Simulation summary

Compound  Case  Theory  Remark  Result
α-cristobalite SiO2(101) with 2.4 OSiMe3 and 2.4 OH per nm²  etch step (*O)Si(CH3)3 + HF(g) → *OH + SiF(CH3)3(g) (HF breaking the last Si-O back bond), 1.63 nm² cell  ωB97M-V//r2SCAN+rVV10 with a CCSD(T) cluster correction  not checked against measurements  adsorption energy E_ads prior to reaction, with negative values for exothermic adsorption -0.49 eV; ΔE (separated reactants → separated products) -0.19 eV; final-state energy before desorption, relative to the separated reactants -0.79 eV; desorption energy of the product molecule 0.60 eV
Al at the Σ11 (332)[1-10] symmetric tilt grain boundary in bcc Mo  one solute atom per 0.93 nm²  r2SCAN  only its sign was checked against measurements  effect of solute on work of separation, per solute atom, Rice-Wang (positive = cohesion-enhancing, negative = embrittling), ground-state solute site on either fracture surface -0.67 eV; ΔW_sep (solute at its lowest-energy fracture-surface site) -0.12 J m-2